{"formula": "W(NtBu)2(NMe2)2 adsorbed on a free monolayer of MoS2", "case": "adsorbed without dissociation, 0.72/nm²", "xc": "r2SCAN+rVV10", "closest nonbonded contact between adsorbate H and surface S [angstrom]": 2.87}